We ran ωB97M-V//ωB97X-D3(BJ) on the gas-phase dissociation Mo(CO)(CNMe)⁻ → Mo(CNMe)⁻ + CO (CNMe: methyl isocyanide) (remark: not checked against measurements; unsure, as CCSD(T) disagrees; spin-contaminated) and found that its energy of dissociation at 0 K is 1.43 eV.
When the fragmentation of gaseous MoFCl4⁺ to MoCl4⁺ and a neutral F atom is calculated with ωB97M-V//ωB97X-D3(BJ) (remark: not checked against measurements), the energy of dissociation at 0 K is 2.63 eV.
When HOCO⁻(g) → CO2(g) + H⁻(g) (parent molecule: hydroxyformyl radical) is calculated with ωB97M-V//ωB97X-D3(BJ) (remark: not checked against measurements), the energy of dissociation at 0 K is 0.72 eV.
We ran ωB97M-V//ωB97X-D3(BJ) on the gas-phase dissociation AlH(NMe2)2⁻ → AlH(NMe2) + NMe2⁻ (remark: not checked against measurements; the ion is at best metastable) and found that its energy of dissociation at 0 K is 3.23 eV.
When the gas-phase dissociation GeMe2F2⁻ → GeMeF2⁻ + CH3 is calculated with ωB97M-V//ωB97X-D3(BJ) (remark: not checked against measurements; the ion is at best metastable; a dipole-bound anion wouldn't show in this basis), the energy of dissociation at 0 K is 0.75 eV.
When the gas-phase dissociation In(MeCp)⁻ → In⁻ + MeCp is calculated with ωB97M-V//ωB97X-D3(BJ) (remark: not checked against measurements; an atom's spin-orbit lowering may be too small; more diffuse functions might bind the anion more; the ion is at best metastable), the energy of dissociation at 0 K is 2.55 eV.
We ran ωB97M-V//ωB97X-D3(BJ) on the gas-phase dissociation Al(iBu)2⁺ → Al(iBu) + iBu⁺ (rearranged) (remark: not checked against measurements) and found that its energy of dissociation at 0 K is 2.63 eV.
We ran ωB97M-V//ωB97X-D3(BJ) on the gas-phase dissociation AlCl2(NMe2)⁺ → AlCl(NMe2) + Cl⁺ (remark: not checked against measurements) and found that its energy of dissociation at 0 K is 9.77 eV.
When the gas-phase dissociation RhHCl⁺ (rearranged) → RhH⁺ + Cl is calculated with ωB97M-V//ωB97X-D3(BJ) (remark: not checked against measurements), the energy of dissociation at 0 K is 3.61 eV.
When the gas-phase dissociation Ge(OH)(dmamp)⁺ → Ge(OH) + dmamp⁺ (rearranged) (dmamp: 1-dimethylamino-2-methyl-2-propoxo) is calculated with ωB97M-V//ωB97X-D3(BJ) (remark: not checked against measurements), the energy of dissociation at 0 K is 1.56 eV.
We ran ωB97M-V//ωB97X-D3(BJ) on BrO2⁻(g) → BrO(g) + O⁻(g) (remark: not checked against measurements) and found that its energy of dissociation at 0 K is 2.96 eV.
When the gas-phase dissociation PtH⁻ → Pt⁻ + H is calculated with ωB97M-V//ωB97X-D3(BJ) (remark: not checked against measurements; unsure, as CCSD(T) disagrees; includes a large, rough spin-orbit shift), the energy of dissociation at 0 K is 2.78 eV.